Computed values

Task: estimate the LAK on r²SCAN geometries result for a Zn atom (neighbours O at 1.97, 1.97, 2.07 and 2.14 Å; H at 1.70 Å; nearest metal Zn at 2.87 Å; 1.7 Å from the defect) at interstitial H (charge 0; as H on metal; nearest metals Zn at 1.7 Å, Zn at 1.8 Å, Ga at 2.9 Å, Zn at 3.4 Å and Zn at 3.5 Å) in a-InGaZnO4 obtained at a quenching rate of 3 K ps⁻¹ (remark: a learned potential made the glass; this form is never the stable one in HSE06).
Answer: integrated s spin density within the atom's PAW sphere -0.010 electrons, p component of the local spin magnetization in the PAW sphere 0.010 electrons and net spin of d character in the atom's projector augmented-wave sphere 0.079 electrons